DFT results

Task: estimate the PET-MAD-S 1.6 (machine-learned potential) result for Fr3KBr4 [Cmmm] (-1.5% [010] uniaxial strain) (remark: doubtful: it relaxed to a cell whose proportions differ from the given one's by over 8%).
Answer: strain energy 0.812 meV/atom and stress along the uniaxial loading direction (positive for tension) -0.365 GPa